tetragonal LaMgBi2 (P4/mmm, No. 123) by r2SCAN+rVV10 => width of hyperbolic range 0.00 eV, mean interband ε2 from 800 to 2500 nm 20
tetragonal TiTa4Ir5 (P4/mmm, No. 123) by r2SCAN => states at the Fermi level per eV per atom of its element (Ti 3d) 0.91, states at the Fermi level per eV per atom of its element (Ta 5d) 0.84, states at the Fermi level per eV per atom of its element (Ir 5d) 0.34
tetragonal Ni2Pd9Bi (P4/mmm, No. 123) by r2SCAN => nearest neighbours (Ni–Pd) 2.68 Å, nearest neighbours (Pd–Pd) 2.70 Å, nearest neighbours (Pd–Bi) 2.80 Å
orthorhombic SrZnAl (Cmce, No. 64) by r2SCAN => plasma frequency 4.02 eV, rms Fermi velocity 5.06 ×10⁵ m/s, resistivity times mean free path 16.8 ×10⁻¹⁶ Ω m², lowest plasma frequency 3.65 eV, highest plasma frequency 4.24 eV, resistivity times mean free path along best axis 15.1 ×10⁻¹⁶ Ω m²